When the (110) surface of RuRhCo in I4mm (9.3 Å film) is calculated with PET-OMat-S (machine-learned potential), the surface energy is 2.55 J/m2.
We ran PET-OMat-S (machine-learned potential) on the (0 0 1) surface plane of tetragonal Sc1 Si1 Ti1 in P4/nmm (7.2 Å film) and found that its surface energy is 0.82 J/m2.
When the (1 0 0) surface plane of tetragonal Bi2 S1 Sc2 Sr2 in I4/mmm (12.2 Å film) is calculated with r²SCAN, the surface energy is 0.63 J/m2.
When the (11-20) surface plane of hexagonal Ag1 Al1 Zr1 in P-6m2 (9.0 Å film) is calculated with HSE06 (remark: doubtful: it includes the strain energy of another functional's geometry), the surface energy is 1.71 J/m2.
When the (1 1 0) surface plane of monoclinic Br1 I2 La1 in P21/m (11.6 Å film) is calculated with BLYP+D3(BJ) (remark: doubtful: it includes the strain energy of another functional's geometry), the surface energy is 0.52 J/m2.
We ran WC on the (10-10) surface plane of hexagonal Cu2 Ge1 Pd6 in P-62m (6.3 Å film) (remark: doubtful: it includes the strain energy of another functional's geometry) and found that its surface energy is 1.78 J/m2.
When the (1 0 0) surface plane of α-tellurium dioxide (12.1 Å film) is calculated with PBEsol, the surface energy is 0.47 J/m2.
When the (010) surface of Ta5W in Cmmm (13.9 Å film) is calculated with r²SCAN, the surface energy is 2.63 J/m2.
We ran r²SCAN on the (1 0 0) surface plane of tetragonal Ge2 Ti2 W1 in P4/mbm (13.2 Å film) and found that its surface energy is 2.34 J/m2.
When the (0001) surface plane of hexagonal Ge1 Ir1 Zn2 in P63/mmc (16.4 Å film) is calculated with MACE-MPA-0 (machine-learned potential), the surface energy is 1.05 J/m2.
When the (1 1 0) surface plane of tetragonal Al1 La5 Mg4 in P4/mmm (10.9 Å film) is calculated with HSE12s (remark: doubtful: it includes the strain energy of another functional's geometry), the surface energy is 0.83 J/m2.
When the (010) surface of Y2PtSi in Amm2 (5.9 Å film) is calculated with PBEsol, the surface energy is 1.50 J/m2.
We ran HSE06 on the (10-10) surface plane of hexagonal Sn1 Zr2 in P63/mmc (8.7 Å film) (remark: doubtful: it includes the strain energy of another functional's geometry) and found that its surface energy is 1.80 J/m2.
When the (1 0 0) surface plane of orthorhombic Pt1 Se1 Sn1 in Pca21 (9.4 Å film) is calculated with PET-OMat-S (machine-learned potential), the surface energy is 0.77 J/m2.
We ran SevenNet-0 (machine-learned potential) on the (0 1 0) surface plane of monoclinic Ag1 Cd2 Ga1 Se4 in Cm (8.4 Å film) and found that its surface energy is 0.18 J/m2.
We ran EAM (force field) on the (100) surface of Ta4Mo3 in C2/m (10.1 Å film) and found that its surface energy is 2.57 J/m2.